Crystal  Space group  Case  Method  Density of states within about 0.2 eV of the Fermi level [states/eV per atom]
PdHfSi (010)  P2_1/m  d_slab = 5.8 Å  DFT-PBEsol  0.584
NiRuSc2 (110)  Fm-3m  d_slab = 8.9 Å  DFT-r2SCAN  0.656
GaNbHf2  -  (110)-cut slab, thickness: approx. 7 Å  DFT (LDA)  1.054
BaGeAs  P-6m2  (11-20) surface, 13.7 Å film  r2SCAN+SOC  0.226